Calculated properties

When tetragonal Mg₂SnSiAs₄ [I4̄] (+2% (100) biaxial strain, out-of-plane dimension fixed) is calculated with GGA-PBEsol, the lowest photon energy hν with α ≥ 10 μm⁻¹ is 1.675 eV, the reflectance R at λ = 589 nm is 41.70 %, the RI at 589 nm is 3.869, the optical constant k at λ = 589 nm is 1.684, the RI at 193 nm is 1.107 and the optical constant k at λ = 193 nm is 2.360.
When 2H-WTe2 [P63/mmc] is calculated with MN12-SX, the lowest photon energy hν with α ≥ 10 μm⁻¹ is 1.667 eV, the reflectance R at λ = 589 nm is 41.05 %, the RI at 589 nm is 4.353, the optical constant k at λ = 589 nm is 0.940, the RI at 193 nm is 1.528 and the optical constant k at λ = 193 nm is 2.470.
We ran GGA-PBEsol on trigonal Sr₃PbSn₂O₉ [P3̄m1] and found that its lowest photon energy hν with α ≥ 10 μm⁻¹ is 3.571 eV, its reflectance R at λ = 589 nm is 15.27 %, its RI at 589 nm is 2.247, its optical constant k at λ = 589 nm is 0.253, its RI at 193 nm is 2.383 and its optical constant k at λ = 193 nm is 1.150.
When monoclinic AuZnI₃ [C2/m] is calculated with HSE06 (remark: doubtful: the cell's symmetry or starting geometry may have kept it from a lower structure), the lowest photon energy hν with α ≥ 10 μm⁻¹ is 2.567 eV, the reflectance R at λ = 589 nm is 20.60 %, the RI at 589 nm is 2.638, the optical constant k at λ = 589 nm is 0.237, the RI at 193 nm is 2.415 and the optical constant k at λ = 193 nm is 1.262.
When scheelite-type ZrSiO₄ (at a pressure of 8 GPa) is calculated with DD-r2SCANH, the lowest photon energy hν with α ≥ 10 μm⁻¹ is 7.197 eV, the reflectance R at λ = 589 nm is 9.809 %, the RI at 589 nm is 1.912, the optical constant k at λ = 589 nm is 0.000, the RI at 193 nm is 2.192 and the optical constant k at λ = 193 nm is 0.000. When ZrSiO4 (zircon, I41/amd) at ambient pressure is measured, the refractive index is 1.92 (visible light).
When tetragonal BaLa₂Nb₂O₉ [I4/mmm] is calculated with DD-RSH-CAM, the lowest photon energy hν with α ≥ 10 μm⁻¹ is 5.149 eV, the reflectance R at λ = 589 nm is 13.14 %, the RI at 589 nm is 2.137, the optical constant k at λ = 589 nm is 0.000, the RI at 193 nm is 2.739 and the optical constant k at λ = 193 nm is 0.611.
We ran r²SCAN on LiCu3ZrTe4 [P-43m] (+3.6% shear strain between [001] and [110]) and found that its lowest photon energy hν with α ≥ 10 μm⁻¹ is 2.201 eV, its reflectance R at λ = 589 nm is 34.73 %, its RI at 589 nm is 3.851, its optical constant k at λ = 589 nm is 0.264, its RI at 193 nm is 2.096 and its optical constant k at λ = 193 nm is 1.541.
When monoclinic Cu₂SO₃ [P2₁/c] ((010) biaxial strain, ε = -0.8%) is calculated with GGA-PBEsol, the lowest photon energy hν with α ≥ 10 μm⁻¹ is 2.178 eV, the reflectance R at λ = 589 nm is 24.64 %, the RI at 589 nm is 2.911, the optical constant k at λ = 589 nm is 0.395, the RI at 193 nm is 1.867 and the optical constant k at λ = 193 nm is 0.857.
We ran r²SCAN on triclinic BaAg₂SnSe₃Te [P1] ((001) biaxial strain, ε = -3%) and found that its lowest photon energy hν with α ≥ 10 μm⁻¹ is 2.031 eV, its reflectance R at λ = 589 nm is 29.64 %, its RI at 589 nm is 3.299, its optical constant k at λ = 589 nm is 0.524, its RI at 193 nm is 1.731 and its optical constant k at λ = 193 nm is 1.957.
We ran r²SCAN on wolframite-type NiWO₄ ((010) biaxial strain, ε = +1%) and found that its lowest photon energy hν with α ≥ 10 μm⁻¹ is 3.021 eV, its reflectance R at λ = 589 nm is 22.96 %, its RI at 589 nm is 2.838, its optical constant k at λ = 589 nm is 0.067, its RI at 193 nm is 1.677 and its optical constant k at λ = 193 nm is 1.226.
When Xe [Im-3m] (at 0.5 GPa) is calculated with HISS, the lowest photon energy hν with α ≥ 10 μm⁻¹ is 8.546 eV, the reflectance R at λ = 589 nm is 4.820 %, the RI at 589 nm is 1.563, the optical constant k at λ = 589 nm is 0.000, the RI at 193 nm is 1.748 and the optical constant k at λ = 193 nm is 0.000. Measurements on Xe (solid, Fm-3m) at ambient pressure find a refractive index of 1.485 (at 589 nm, 80 K).
When rhombohedral Ag₂MnTeO₆ [R3] is calculated with r²SCAN, the lowest photon energy hν with α ≥ 10 μm⁻¹ is 1.906 eV, the reflectance R at λ = 589 nm is 26.89 %, the RI at 589 nm is 2.978, the optical constant k at λ = 589 nm is 0.684, the RI at 193 nm is 1.633 and the optical constant k at λ = 193 nm is 0.863.